ordered Ta0.5Nb0.5Mo4 (No. 2) by PET-MAD-S 1.6 (machine-learned potential) → bulk modulus B 177 GPa
TaNbMo2 (C2/m) by SevenNet-0 (machine-learned potential) → bulk modulus B 225 GPa
Zn3Ga3Te2SeI3 (No. 157) by rVV10 → bulk modulus B 24 GPa
ordered Hf0.5Zr0.5Ge (No. 123) by LDA → bulk modulus B 130 GPa
ZnTa2N4 (No. 227) by PBEsol → bulk modulus B 221 GPa
Sc2BiO2 (No. 139) by SevenNet-0 (machine-learned potential) → bulk modulus B 65 GPa
TiVC (No. 122) by PBEsol → bulk modulus B 226 GPa
Sr3Li (No. 221) by PBEsol → bulk modulus B 12 GPa
Ag4Pt2InAl (No. 187) by PBEsol → bulk modulus B 129 GPa
CaMgAg (No. 107) by HSE06 → bulk modulus B 36 GPa
Ta5Al (No. 65) by HSE06 → bulk modulus B 189 GPa
MgCd2BeS4 (No. 6) by PBEsol → bulk modulus B 64 GPa
Y3PdZn3Si2 (P-62m) by PBEsol → bulk modulus B 95 GPa
Hf3ZrRh2 (P4/mmm) by PET-MAD-S 1.6 (machine-learned potential) → bulk modulus B 114 GPa
NaBiSe2 (No. 160) by PET-OMAD-S (machine-learned potential) → bulk modulus B 34 GPa
Zn2BN2Cl (No. 15) by PET-MAD-S 1.6 (machine-learned potential) → bulk modulus B 94 GPa
B27 hafnium monoboride by r2SCAN → bulk modulus B 208 GPa
Ba4Hf3O10 (No. 139) by MACE-MPA-0+D3(BJ) (machine-learned potential) → bulk modulus B 141 GPa
BaMgO2 (Pnma) by PET-OMat-S (machine-learned potential) → bulk modulus B 84 GPa
Ba10CaLa (No. 139) by PBEsol → bulk modulus B 11 GPa
Ba2Mg2SiGe (No. 26) by r2SCAN → bulk modulus B 32 GPa
B2 cesium bromide by LDA → bulk modulus B 21 GPa [measured: bulk modulus 15.7 GPa (B2 (CsCl-type))]
MgCu2SnTe4 (No. 121) by PET-OMAD-S (machine-learned potential) → bulk modulus B 46 GPa
Ag5Pb (No. 155) by EAM (force field) → bulk modulus B 83 GPa